Computed values

methylated amorphous SiO2 with 2.8 × 10¹⁴ Si-CH3/cm² and 1.4 × 10¹⁴ OH/cm² (SiOCH model), reaction O-H* + Mo(MeCp)(CO)2(NO) → O-Mo(CO)2(NO)* + MeCpH (Mo(MeCp)(CO)2(NO) = dicarbonyl(methylcyclopentadienyl)(nitrosyl)molybdenum), 1.45 nm² slab cell, gas phase at 10 Pa
functional: transition-state theory on HSE06-D3(BJ)//r²SCAN+rVV10
remark: r2SCAN+rVV10 missed its lab check on sticking probabilities; one patch of a glass that a learned potential made; the slab may have a lower form
Arrhenius activation energy at 250 °C, relative to the adsorbed state: 1.30 eV
base-10 logarithm of the unimolecular rate constant from the adsorbed state in s⁻¹ at 250 °C: 0.0
common logarithm of the rate coefficient for the reverse process (per second) at 250 °C: 8.6
log10 of the reaction probability per surface collision at 250 °C: -10.9

ZnTe [#216], Ca substituting for Zn at the (111) coherent twin boundary, ortho-twin, in the 0 charge state
functional: r²SCAN
remark: not checked against measurements
segregation energy at the site closest to the fault plane (negative = bound): -0.035 eV
segregation energy at the lowest-energy site near the fault (negative = bound): -0.064 eV
change in fault energy per 1% of sites, estimated for a dilute random solid solution: -0.6 mJ/m²

iodine atom replacing selenium in a free-standing InSe monolayer
functional: HSE
remark: depends on the cell's size; a lower bound, as the guest's own compounds aren't counted; not checked against measurements
uncharged-defect formation energy (In-rich, μ_I from solid I): 0.31 eV
uncharged-defect formation energy (Se-rich, μ_I from solid I): 1.60 eV

pristine W(100), one impact of a neutral 25 eV He atom, incident at 90° to the surface plane, undeflected path 0.46 and 1.80 Å from W atoms at the top and 1.5 Å below it, respectively, target temperature 0 K, depth increasing inward from the highest host atom
functional: r²SCAN molecular dynamics
remark: one trajectory, not a mean
E_kin,proj(t = 13 fs): 22.46 eV
E_kin,proj(t = 16.9 fs): 23.21 eV
E_kin,proj(t = 20.8 fs): 23.56 eV
E_kin,proj(t = 22.7 fs): 23.61 eV
E_kin,proj(t = 26.6 fs): 23.64 eV

H3PO4-induced splitting of Si(OSiH3)2Cl-OSiH3 (SiO2 model cluster) at its Si–O bond under aqueous conditions, extra explicit waters: 3, etchant: 1 M, mechanism: associative
functional: LC-ωPBE-D3(BJ)/SMD//B3LYP-D4
remark: this method missed its lab check
ΔG of the reactant complex vs. separated reactants (25 °C): 33.0 kJ/mol
G(TS1) − G(separated reactants) for Si–O formation at 25 °C: 54.6 kJ/mol
Gibbs free energy of the intermediate (adduct) relative to the separated reactants at 25 °C: 45.7 kJ/mol
free energy of the second transition state (Si–O bond breaking and hydrogen transfer) with respect to the isolated reactants at 25 °C: 72.9 kJ/mol
Gibbs free energy of the product complex relative to the separated reactants at 25 °C: 44.1 kJ/mol

gaseous VS, name: vanadium monosulfide
functional: B2GP-PLYP-D3(BJ)//ωB97X-D3(BJ)
remark: not checked against measurements; a ground state's spin is unsure
adiabatic electron affinity E_ea: 1.20 eV
VDE (anion): 1.28 eV

Al(CH3O)I adsorbed on Al-terminated Al3Ta(110)
functional: r²SCAN+rVV10//rev-vdW-DF2
remark: the same calculation in rev-vdW-DF2 missed its lab check
formation energy w.r.t. Al(s) + CH4(g) + H2O(g) + HI(g) + H2(g): -2.33 eV

dissociation of gaseous NBr into N and Br atoms
functional: r²SCAN-D4//ωB97X-D3(BJ)
remark: not checked against measurements
0 K bond dissociation energy: 2.42 eV

Si-O bond cleavage in Si(OH)3-OH by HF2⁻ in aqueous solution, extra explicit waters: 3, etchant: 1 M, mechanism: associative
functional: B3LYP-D4/C-PCM
remark: this method missed its lab check
Gibbs free energy rise ΔG (25 °C, between the two barrier-defining points of ωB97M-V): 53.6 kJ/mol

AlN(10-10) with coadsorbed NH2 (one on each surface Al) and H (one on each surface N), etch step *Al + *NH2 + HBr(g) → *Al-Br + NH3(g) (HBr turning NH2 into NH3), 0.93 nm² surface cell
functional: r²SCAN+rVV10
zero-point energy correction to the reaction energy from separated reactants to separated products: 0.09 eV

first intermediate in the aqueous oxidation of the Ga-As bond of Ga(OH)2(H2O)-AsH2 (a cluster model of GaAs) by H2O2, 3 further explicit waters, etchant at 1 mol/L, multistep oxidation; at this point: with the bond whole and no new group other than water on the metal after the oxidant has split
functional: B3LYP-D4/C-PCM
Ga–As distance to the leaving group: 2.472 Å

monoclinic HfO2 [P21/c], interstitial W, charge -3, spin 1/2, about C1 symmetry
functional: DD-PBE0 on HSE06 geometries
remark: this charge is never the stable one
total hafnium spin population: 0.22 electrons
total oxygen spin population: 0.33 electrons
total tungsten spin population: 0.45 electrons

adsorbate-free In2O3(111) in the bixbyite structure, surface O atom (bonded to 2 In, and to Hf of the adsorbate; 0.3 Å above the adsorbate-free surface's top heavy atom) beside the adsorbed product of the step HfCl4 → HfCl3* + Cl*, at a coverage of 0.56/nm²
functional: HSE06 ΔSCF on r²SCAN+rVV10 geometries
remark: its lab check passed, but had no case like this; the product may have lower forms
E_B(O 1s) (adsorbate-free surface E_vac = 0, calibrated to one experimental line): 534.91 eV
ΔBE(O 1s) vs. the substrate peak: 0.00 eV

amorphous Ta2O5 with 4.7 OH groups/nm², surface O atom (bonded to 2 Ta, and to Hf of the adsorbate; 1.9 Å below the adsorbate-free surface's top heavy atom) beside the adsorbed product of the step O-HfCl3* + H2O → O-HfCl2(OH)* + HCl (earlier: HfCl4 binds at O-H and loses Cl as HCl), at a coverage of 0.79/nm²
functional: r²SCAN+rVV10
remark: one small patch, and a learned potential made the glass; the surface is metastable, as it has a lower form; the product may have lower forms
smallest bond length d(O–Ta): 2.02 Å
d_max(O–Ta): 2.06 Å
oxygen–hafnium bond distance to the adsorbate: 2.10 Å

CH3N(CH)NH2 adsorbed on Ru(0001)
functional: rev-vdW-DF2
d_min(C–Ru), adsorbate C to surface Ru: 2.05 Å
d_min(N–Ru), adsorbate N to surface Ru: 2.13 Å
maximum C-N bond length within the adsorbate: 1.48 Å
nitrogen–nitrogen bond length in the adsorbate: 1.49 Å

Mo [#229], substitutional Mn on the Mo site at the 1/2⟨111⟩ 71° mixed dislocation, 1/2⟨111⟩(110) slip system, dislocation line along ⟨111⟩, one defect every 8.1 Å along the dislocation
functional: r²SCAN on PBEsol geometries
remark: this method missed its lab check in other metals; relaxed with another moment than this method's
E_b to the dislocation, positive if attractive: 0.58 eV